First-principles data

formula & symmetry & method & V/N [Å³/atom] \\
\hline
CrNiO$_{3}$ & P2$_{1}$/c, monoclinic & r²SCAN+rVV10 & 9 \\